Simulation summary

When BaLa2O4 [Cmcm] is calculated with r2SCAN+D3(BJ), the calculated largest Eg near the Fermi energy is 3.029 eV and the calculated gap between the highest occupied and lowest unoccupied levels is 3.029 eV.